First-principles data

r2SCAN run on orthorhombic SrPd5Si3 (space group Cmcm) finished: reflectivity (450 nm) = 51 %, reflectivity (550 nm) = 54 %, reflectivity (633 nm) = 59 %, reflectivity (650 nm) = 60 %
r2SCAN run on orthorhombic Zr2NbC3 (space group Pnma) finished: reflectivity (450 nm) = 41 %, reflectivity (550 nm) = 39 %, reflectivity (633 nm) = 35 %, reflectivity (650 nm) = 34 %
r2SCAN run on Sr3In3Al2 (space group Cmcm) finished: reflectivity (450 nm) = 59 %, reflectivity (550 nm) = 58 %, reflectivity (633 nm) = 55 %, reflectivity (650 nm) = 55 %
r2SCAN run on orthorhombic HoPtSi (space group Pnma) finished: reflectivity (450 nm) = 39 %, reflectivity (550 nm) = 45 %, reflectivity (633 nm) = 45 %, reflectivity (650 nm) = 45 %